formula, space group, case, method, remark, electron band mass [m0]
BaSr3SeTe3, Amm2, "+2% biaxial strain in the (010) plane, other dimensions held", hybrid DFT (HSE06), doubtful, 0.37
HfZrMo4O16, C2, +1% (001) biaxial strain, DFT (r2SCAN), -, 1.66
chalcopyrite copper gallium telluride, -, -1.5% uniaxial strain parallel to [100], DFT (r2SCAN), -, 0.07
C7H5Br2NO2, P-1, "under uniaxial strain of +2% in the [010] direction, other dimensions fixed", rVV10, doubtful, 5.83